First-principles data

## Pt2Mo-type VNi2(001) surface in Immm, No. 71, 15.0 Å film
PBEsol results
surface energy σ: 3.04 J/m²

## half-Heusler NiZnSb(110) surface, 4.1 Å film
MACE-MPA-0 (machine-learned potential) results
surface energy σ: 0.79 J/m²